First-principles data

1. CdZnIn4Se4S4 (space group F-43m): r²SCAN magnetic moment 0.00 μB/atom
2. (110) ThSiC2 surface (space group I-42d): r²SCAN ionization potential 2.90 eV
3. La3Al5SiO14 (space group P3): r2SCAN+U, at the ground state's structure estimated depth of Ce³⁺'s 5d level below the conduction band 0.60 eV
4. Sr2Th3Si3C (space group P63/mcm): r²SCAN density 6.93 g/cm³, energy above competing phases 53 meV/atom, cohesive energy 5.31 eV/atom, states at Fermi level 0.07 per eV per atom
5. TaVSiO7 (space group P2_13): r²SCAN magnetic moment 0.00 μB/atom
6. Ni3Zn (space group Pm-3m): r²SCAN density 9.10 g/cm³, energy above competing phases 22 meV/atom, cohesive energy 3.96 eV/atom, states at Fermi level 0.62 per eV per atom
7. Y-Th-Co-Al compound Y8Th4Co5Al (space group Immm): r²SCAN formation energy -0.14 eV/atom
8. MgBeGe2As4 (space group I-4), Ta substitutional on Ge: the study of a defect in HSE06 (with r2SCAN's lattice and size correction) Ta's donor level below the conduction-band bottom, by HSE06 0.66 eV, defect's acceptor level by HSE06, above the valence-band top 1.25 eV, defect's deepest level by HSE06, from the nearer band edge 0.60 eV
9. molybdenum osmium iridium nitride Mo2OsIr2N (space group P3m1): r²SCAN volume 13.0 Å³/atom
10. Li-Pd-Al compound Li2PdAl (space group P4_2/mmc): r²SCAN magnetic moment 0.00 μB/atom
11. hafnium indium gallium boride Hf24In7Ga8B24 (space group P-62m): r²SCAN bulk modulus 153 GPa
12. TaSbO4F2 (space group P3_2): r²SCAN (remark: with most of the surface rearranged) elongation of the equilibrium shape 1.02, flatness of the equilibrium shape 1
13. magnesium rhodium titanium nitride Mg8RhTi31N40 (space group P4/m): r²SCAN volume 9.5 Å³/atom
14. CdZn3Be4Se8 (space group P-42m): r²SCAN formation energy -0.84 eV/atom
15. scandium tantalum carbide ScTa2C3 (space group Immm), (001) surface: the study of adsorption in HSE06 (starting from r2SCAN's structures) adsorption energy of H by HSE06 -0.33 eV
16. yttrium hafnium nitride Y3Hf4N8 (space group R-3m): r²SCAN density 9.32 g/cm³, energy above competing phases 100 meV/atom, cohesive energy 6.94 eV/atom, states at Fermi level 0.07 per eV per atom
17. W8Sb3As3Se16 (space group P3): r2SCAN+D4 formation energy -0.48 eV/atom
18. NaBa2Sr2SiS4 (space group P-42m): r²SCAN formation energy -1.92 eV/atom
19. Hf9ZrInGa3C6Sb (space group P3m1): r²SCAN (remark: the magnetic order is undecided) largest atomic moment 0.44 μB, magnetisation 0.03 T, size of the spin polarisation at Fermi level 2 %, lead of parallel spins over the best other order 0.0 meV per magnetic atom
20. AgSb2Te3Cl (space group P21/m): r2SCAN+rVV10 density 6.31 g/cm³, energy above competing phases 27 meV/atom, cohesive energy 2.79 eV/atom
21. TiP2 (space group Pnma), (210) surface: the study of adsorption in BEEF-vdW (on RPBE's structures) spread of the adsorption energy of CO over BEEF-vdW's ensemble 0.12 eV
22. Nb-Au compound Nb3Au2 (space group I4/mmm), non-spin-polarized: r²SCAN density 12.63 g/cm³, cohesive energy 5.39 eV/atom, states at Fermi level 0.683 per eV per atom
23. Mn-Ni-Bi compound Mn4NiBi4 (space group P4/mcc): r²SCAN volume 27.6 Å³/atom
24. calcium platinum tin oxide Ca24PtSn3O32 (space group Pm-3m): r2SCANh magnetic moment 0.00 μB/atom